Simulation summary

When near-surface outward diffusion of atomic Cl in the Al-terminated Al₃Ta(110) slab (1.4 Cl atoms/nm², from the most stable site 2.15–5 Å below the surface to the most stable surface site) is calculated with BEEF-vdW on rescaled rev-vdW-DF2 geometries (remark: not checked against measurements; metastable, as a structure with a displaced host atom lies over 1 eV lower; the saddle leads to a state with a displaced host atom; not the effective barrier, as the route passes a lower minimum that would trap the atom), the ETS − EIS without zero-point energy is 0.12 eV.
When cleavage fracture on (100) planes in CdSe (F4̄3m, No. 216) (split across an interplanar gap of 1.53 Å, exposing selenium on one face and cadmium on the opposite face) is calculated with r2SCAN (remark: not checked against measurements; may depend on the slab's thickness), the Griffith work of fracture after relaxation in a 1×1 in-plane cell (both fracture surfaces together) is 2.81 J/m2, the unrelaxed cleavage energy (total for both faces) is 2.90 J/m2 and the unrelaxed cleavage energy per broken bond is 1.70 eV.
We ran r2SCAN+rVV10 on Zn-doped rock-salt MgO (1 Zn replacing Mg in 16 formula units) (at zero stress) (remark: not checked against measurements) and found that its ΔE vs. 0.937 rocksalt MgO + 0.063 wurtzite ZnO is 8.3 meV per formula unit.
We ran PBEsol on rescaled r2SCAN geometries on a pair of substitutional silicon (replacing molybdenum) and interstitial carbon atoms in Mo (Im3̄m, No. 229) (108 atoms in the defect-free supercell) (remark: not checked against measurements; the interaction reaches far, so further shells and periodic images may matter) and found that its maximum binding energy among the configurations examined (attraction positive) is 0.638 eV.
We ran r2SCAN on Zn on Si's site in 4H-SiC (P63mc) (on the hexagonal site of Si, net spin 2 μB at charge 0 and 1 μB at charge -1, in a metastable form at charge 0 and -1) (remark: the spin is unsure; such values missed their lab check) and found that its E_rel (q = 0, from the q = -1 geometry) is 0.19 eV, its Huang-Rhys parameter for charge state 0, from the relaxed geometry of charge state -1 is 3.1, its effective phonon frequency ħΩ for charge state 0 in the 0/-1 configuration coordinate diagram is 44 meV, its E_rel (q = -1, from the q = 0 geometry) is 0.21 eV, its Huang-Rhys parameter for charge state -1, from the relaxed geometry of charge state 0 is 3.1 and its effective phonon frequency ħΩ for charge state -1 in the 0/-1 configuration coordinate diagram is 51 meV.
We ran PBEsol on Si diffusion along the Σ7 (21-30)[0001] symmetric tilt grain boundary in hcp Ru (remark: the same calculation in r2SCAN missed its lab check; may depend on the cell's width) and found that its Si interstitial(cy) migration barrier along [45̄10] is 3.68 eV.
We ran HSE06 ΔSCF on r2SCAN+rVV10 geometries on a C atom (bonded to H, O and 2 C) of intact adsorbed AlMe2(OiPr) on bare α-quartz SiO2(0001), closed by siloxane bridges (coverage 0.70 per nm²) (remark: its lab check passed, but had no case like this) and found that its BE(C 1s) relative to E_vac of the surface prior to adsorption (single-line experimental calibration) is 292.32 eV.
We ran PBEsol with a finer k-mesh on r2SCAN+rVV10 geometries on a short-circuited TiN(111)/Hf₀.₅Zr₀.₅O₂(001)/TiN(111) capacitor with a polar Pca2_1 film and Ti-terminated electrodes (8 cation planes thick, ordered alloy, at +1% biaxial strain, rock-salt TiN strained to fit the film, abrupt single-domain model, polarization counted from cubic fluorite) (remark: the same calculation in HSE06 missed its lab check) and found that its φBn at the interface where P points from the electrode into the film is 0.66 eV, its EC − EF at the interface that the polarisation points towards is 0.62 eV, its hole SBH at the interface on the tail side of the polarization vector is 3.39 eV and its p-type SBH (polarization into the interface) is 3.43 eV.
When CuCl on the C₂H₅-modified CuAl₂(001) slab (θ phase, aluminum termination, initial C₂H₅ surface density 6.2 per nm²) (surface cell area 1.46 nm²) is calculated with r2SCAN+rVV10//rev-vdW-DF2 (remark: the same calculation in rev-vdW-DF2 missed its lab check on clean surfaces; the surface itself rearranges; the layer has a lower arrangement that the search missed), the adsorption energy E_ads (negative = bound) is -3.01 eV.
When the point defect F(P) in ordered Ga₀.₇₅Al₀.₂₅P (P4̄3m, No. 215) (ordered alloy) is calculated with r2SCAN with HSE06 band edges, the trap level Et − Ev (2+/0) is 0.95 eV and the trap depth Ec − Et (2+/0) is 1.34 eV.
When an m-ZrO₂ (1̄11) slab in vacuum (P21/c, 6 cation layers) (with 2 H2O taken up on each face, doped with 2 N for O and 1 O vacancy per 44 Å² cell, dopants in the middle layers) is calculated with one-shot HSE06 on r2SCAN+rVV10 orbitals and geometries (remark: not checked against measurements; sensitive to the arrangement of H; the k-mesh can miss a band edge), the ionization potential (IP) at the face with the higher vacuum level is 7.15 eV, the depth of the valence band maximum below the lower of the two surface vacuum levels is 6.92 eV, the EEA on the high-vacuum-level side of the film is 2.79 eV, the electron affinity χ at the face with the lower vacuum level is 2.56 eV and the calculated Eg (counting any surface states) is 4.4 eV.
When a surface Si atom (bonded to O and 2 Si, and to F of the adsorbate; 0.7 Å below the adsorbate-free surface's top heavy atom) beside reacted SF4 (split into F2S (with no bond to the surface) and 2 × F (on Si)) on Si(100)-(2×1) with one OH and one H coadsorbed on each dimer in a non-alternating arrangement along the row (adsorption density 0.85 nm⁻²) is calculated with r2SCAN+rVV10 (remark: the surface is metastable, as it has a lower form; other products may be lower), the d(Si–O) is 1.64 Å, the shortest Si-Si bond distance is 2.39 Å, the upper end of the Si–Si bond-length range is 2.44 Å and the distance from surface Si to the bonded F atom of the adsorbate is 1.62 Å.
We ran PBEsol ΔSCF on HSE06 geometries on an O atom (bonded to 2 Ga at 1.78 to 1.95 Å and 1 Al at 1.94 Å; 3.9 Å from the defect's centre; 0.8 Å into the amorphous InGaZnO4 from the interface) at an O vacancy with added 2 H (charge +2; 1.7 Å into the amorphous InGaZnO4 from the interface) in a stack of amorphous Al₂O₃ film on amorphous InGaZnO₄ (remark: atoms' shifts narrowly missed their lab check; one small model of the interface) and found that its O 1s binding energy shift relative to the average inside the defect-free amorphous InGaZnO₄ is 0.58 eV, its oxygen 1s chemical shift excluding final-state screening, referred to the average photoemission line inside the amorphous InGaZnO₄ film without the defect is 0.03 eV and its ΔBE(O 1s), final-state component, w.r.t. avg. BE inside defect-free a-InGaZnO₄ is 0.55 eV.
We ran r2SCAN on F at the coincidence-type interphase boundary between (111)-oriented Cu and (0001)-oriented, Ta-terminated trigonal Ta₂N (solute coverage 1 atom per 0.72 nm², 13:9 coincidence cell, 13.9° rotation, Ta₂N strained -1.2% and -1.2%) (remark: not checked against measurements; an idealized interface, with no sites tried inside the Ta2N; the conductor would break within itself first) and found that its free-surface segregation energy of a solute from a substitutional site in bulk Cu to the Cu fracture surface (negative if bound) is -2.44 eV.
When interstitial In near the interface of amorphous Al2O3 on amorphous InGa3Zn2O8 (1.0 Å into the amorphous Al2O3 from interface 1, bonded to 4 O at charge +3) is calculated with r2SCAN (remark: one site in one model; shallow levels aren't counted; includes a wider rearrangement of the stack; the defect moves or rebonds away from this site), the stable defect charge from VBM to CBM of amorphous InGa₃Zn₂O₈ is 3 e.
We ran r2SCAN+rVV10 on the band of the skeletal bend at CH bonded to two C, Ir and Pt (mixed with the skeletal bend at CH bonded to two C and Pt; the lower in wavenumber of 2 such; one mode per cell) at the reacting site after the step Pt(MeCp)Me3 → C9H15Pt* + H* (Pt(MeCp)Me3 dissociates at a C-H bond of the ring's methyl) on adsorbate-free Ir(111) (cell area 1.0 nm²) (remark: the product may have lower forms) and found that its weight of the assigned motion in the band is 41 %.